We ran r²SCAN on Sr3Ni4Zn4 [I-43m] and found that its quadrupole coupling size (Ni) is 4.76 MHz, its highest NQR line (Ni) is 2.38 MHz, its field gradient Vzz (Zn) is -8.16 ×10²¹ V/m², its field gradient's asymmetry (Zn) is 0.00, its quadrupole coupling size (Zn) is 24.1 MHz and its highest NQR line (Zn) is 7.22 MHz.

We ran r2SCAN+rVV10 on C12H8Cl2CoN4 [#43] and found that its quadrupole coupling size (Cl) is 14.1 MHz and its highest NQR line (Cl) is 7.21 MHz.